DFT results

formula & symmetry & functional & remark & result \\
\hline
fluorite-type PtGa2 & Fm-3m & PET-OMAD-S (machine-learned potential) & without LO-TO splitting & highest optical phonon frequency at Γ 171 cm^-1 \\
VMoAs2 & P3m1 & PET-OMat-S (machine-learned potential) & - & lowest optical phonon frequency at Γ (imaginary shown as negative) 101.0 cm^-1 \\
Ti3Ir3GeSi2 & P-62m & DFT-LDA & - & ρ_calc 10.97 g/cm3; average nearest-neighbour interatomic distance 2.471 Å; cell parameter a 6.225 Å; c 3.828 Å; ⟨d⟩ from the Ir site to its 12 NNs 2.729 Å \\
Ta2Nb3C5 & P-6m2 & PET-MAD-S 1.6 (machine-learned potential) & - & incompressibility 227 GPa \\